Q: What does HSEsol give for Li<sub>4</sub>GeSe<sub>4</sub> [#121]?
A: The net spin moment is 0.00 μB per atom.

Q: What does r²SCAN give for SnZnSr [#194]?
A: The D<sub>calc</sub> is 5.29 g/cm^3, the atomization energy per atom is 2.78 eV atom⁻¹ and the density of states at the Fermi level is 0.244 per eV per atom.

Q: What does r2SCAN+rVV10 give for KSc2InSe4 [P2/m]?
A: The average volume per atom is 25.4 Å³ per atom.

Q: What does r2SCAN+rVV10 give for Bi<sub>2</sub>O<sub>2</sub>Te [#139]?
A: The net spin moment is 0.00 μB per atom.

Task: estimate the HSE result for ZrK<sub>3</sub>BBr<sub>10</sub> [#161].
Answer: computed direct gap E<sub>g</sub>^dir 4.15 eV

Task: estimate the r²SCAN result for TlMn3O6 [Cmcm].
Answer: formation energy -1.85 eV atom⁻¹

Q: What does r2SCAN+U give for RhNi<sub>2</sub>LiO<sub>4</sub> [#65]?
A: The average volume per atom is 9.3 Å³ per atom.

Task: estimate the r²SCAN result for NbSc<sub>2</sub>LiC<sub>2</sub> [#166].
Answer: D<sub>calc</sub> 3.70 g/cm^3, signed distance to the hull of all other phases (positive above) 24 meV per atom and density of states at the Fermi level 0.47 per eV per atom

Q: What does GGA-PBE give for Sn<sub>2</sub>Pt<sub>13</sub>Co<sub>5</sub> [#123]?
A: The net spin moment is 0.29 μB per atom.

Q: What does GGA-PBE give for Cu<sub>2</sub>BaTe<sub>2</sub> [#139]?
A: The net spin moment is 0.00 μB per atom.

Q: What does HSE give for ReBa<sub>2</sub>NaO<sub>6</sub> [#225]?
A: The computed direct gap E<sub>g</sub>^dir is 3.36 eV.

Q: What does GGA-PBE give for Mn<sub>3</sub>Rb<sub>2</sub>S<sub>4</sub> [#21]?
A: The D<sub>calc</sub> is 3.56 g/cm^3, the signed distance to the hull of all other phases (positive above) is 4 meV per atom and the atomization energy per atom is 3.77 eV atom⁻¹.
Experiment gives Mn3Rb2S4 (orthorhombic, Cs2Mn3S4 type, Ibam) a density of 3.42 g/cm³ (single crystal, X-ray).

Task: estimate the r²SCAN result for HgGdRbS<sub>3</sub> [#63].
Answer: net spin moment 0.00 μB per atom

Q: What does PBE0 give for HfCsF<sub>5</sub> [#123]?
A: The average volume per atom is 22.4 Å³ per atom.

Task: estimate the r²SCAN result for ZnBe2N2 [I4/mmm].
Answer: formation energy -0.80 eV atom⁻¹

Q: What does r²SCAN give for monoclinic NbYbO<sub>4</sub>?
A: The maximum atomic magnetic moment μ<sub>max</sub> is 0.94 μ_B, the magnetisation μ<sub>0M</sub> is 0.16 T and the FM stabilisation energy against the most favourable competing order is 0.0 meV per magnetic atom.

Q: What does r2SCAN+rVV10 fit to orders, Monte Carlo give for Cr2V3I12 [C2/m] (transition: Curie)?
A: The Curie temperature from exchange parameters fitted to energies of magnetic configurations is 52 K.

Task: estimate the r2SCAN+D4 result for Hg<sub>3</sub>Ag<sub>2</sub>I<sub>8</sub> [#111].
Answer: formation energy -0.31 eV atom⁻¹

Q: What does r²SCAN give for CdSrSi<sub>2</sub>O<sub>6</sub> [#15]?
A: The formation energy is -2.80 eV atom⁻¹.

Q: What does GGA-PBE give for ZrWFe [Cmcm]?
A: The average volume per atom is 16.4 Å³ per atom.

Q: What does HSE give for Rb2Ni3Se4 [Fddd]?
A: The computed direct gap E<sub>g</sub>^dir is 2.07 eV.

Q: What does r²SCAN give for AgLiSe [#70]?
A: The D<sub>calc</sub> is 5.44 g/cm^3, the signed distance to the hull of all other phases (positive above) is 14 meV per atom and the atomization energy per atom is 3.09 eV atom⁻¹.

Task: estimate the GGA-PBE result for ReMoTa<sub>2</sub>Se<sub>2</sub> [#99].
Answer: average volume per atom 19.1 Å³ per atom

Task: estimate the r²SCAN result for PdLiAs [#194].
Answer: average volume per atom 15.2 Å³ per atom

Task: estimate the r2SCAN fit to orders, Monte Carlo result for Mn<sub>4</sub>Ba<sub>3</sub>As<sub>2</sub>P<sub>4</sub> [#25] (transition: Néel).
Answer: antiferromagnetic ordering temperature T_N by total-energy mapping 385 K

Task: estimate the HSE06+D3 result for CdNaCl<sub>3</sub> [#166].
Answer: average volume per atom 26.0 Å³ per atom

Q: What does DD-r2SCANH give for Cs3Er2Sb3 [Cmcm] (remark: 4f levels left out)?
A: The DD-r²SCANH E<sub>g</sub>(min. direct) − E<sub>g</sub>(fundamental) is 0.07 eV.

Task: estimate the GGA-PBE result for Fe2Ni2H [P4/mmm].
Answer: net spin moment 1.26 μB per atom

Q: What does r²SCAN give for NiLa<sub>2</sub>LiO<sub>5</sub> [#63]?
A: The D<sub>calc</sub> is 6.42 g/cm^3, the atomization energy per atom is 5.79 eV atom⁻¹ and the density of states at the Fermi level is 0.069 per eV per atom.

Task: estimate the r2SCAN+rVV10 result for Mo<sub>2</sub>LiNS<sub>3</sub> [#6].
Answer: formation energy -0.96 eV atom⁻¹

Task: estimate the r2SCAN linear response, mean field result for MnNi<sub>2</sub>Se<sub>3</sub> [#194].
Answer: mean-field T_N from linear-response exchange constants 706 K

Q: What does r2SCAN+rVV10 give for CaCsCl<sub>3</sub> [#166]?
A: The computed band gap is 5.75 eV.